Simulation summary

Rh-Pd-Zn compound Rh2PdZn3 (P4/mmm, no. 123), +1% biaxial (100) strain at constant perpendicular cell length by DFT-HSE06 => density of states within about 0.2 eV of the Fermi level 0.296 states/eV per atom, energy relative to the unstrained cell 3.115 meV/atom, mean in-plane stress, positive in tension 3.527 GPa